Computed values

Crystal; Symmetry; Theory; Modulus of rigidity (Hill average) [GPa]; Young's modulus (Voigt–Reuss–Hill average) [GPa]; C11 [GPa]; C12 [GPa]; C13 [GPa]; experiment
rutile-type zirconia; P4₂/mnm, #136; r²SCAN; 98.65; 256.4; 259.9; 184.4; 150.0; "ZrO2 (baddeleyite, P21/c): shear modulus = 97 GPa; ZrO2 (phase not stated): Young's modulus = 200 GPa (ceramic, in tension)"